Calculated properties

the clean (10-10) surface of AlN following HBr adsorption to a coverage of 1.1 molecules/nm² (cell area 0.93 nm²) was studied in HSE06//r2SCAN+rVV10, where its highest occupied level of the slab's upper half (relative to vacuum) equals -6.74 eV and its lowest unoccupied level of the slab's upper half (relative to vacuum) equals -2.71 eV.

a rearranged form of amorphous Si3N4 with F and NH (cell area 1.16 nm²) was studied in r2SCAN+rVV10 (remark: one patch of a glass that a learned potential made), where its highest occupied level of the slab's upper half (relative to vacuum) equals -6.61 eV and its lowest unoccupied level of the slab's upper half (relative to vacuum) equals -2.17 eV.

Within HSE06//r2SCAN+rVV10, hydroxylated monoclinic HfO2(001), with 7.6 bridging OH per nm², after adsorbing 7.6 HCl per nm² (1.05 nm² cell) is found to have a highest occupied level of the slab's upper half (relative to vacuum) of -8.63 eV and a lowest unoccupied level of the slab's upper half (relative to vacuum) of -3.29 eV.